Within rev-vdW-DF2, RhF5(ads) → RhF4(ads) + F(ads) on RhAl(110) with mixed Al/Rh termination is found to have a stretched Rh-F bond length in the TS geometry (bond breaking) of 2.70 Å, an abs(ν_imag) at the TS, rigid slab of 56 1/cm, a net charge on the adsorbate at the saddle point (Bader partitioning) of -2.72 e and a ΔZPE‡ (forward) of -0.01 eV.

RhF6(ads) → RhF5(ads) + F(ads) on the Rh(111) surface was studied in rev-vdW-DF2, where its stretched Rh-F bond length in the TS geometry (bond breaking) equals 2.43 Å, its abs(ν_imag) at the TS, rigid slab equals 120 1/cm, its net charge on the adsorbate at the saddle point (Bader partitioning) equals -1.68 e and its ΔZPE‡ (forward) equals -0.04 eV.